Simulation summary

VASP (PBEsol) run on 4H-SiC with aluminum and nitrogen doping concentrations of 10^19.5 and 10^19 cm^-3, respectively, grown at 1600 °C and anion share 1 finished: log10 of the free hole concentration p in cm⁻³ = 18.41, acceptor level above the valence band maximum = 0.160 eV, log₁₀ of the concentration of compensating charges in cm⁻³ = 18.69, log10 of the solubility limit in cm⁻³ = 20.16, thermodynamic supersaturation = -0.321 eV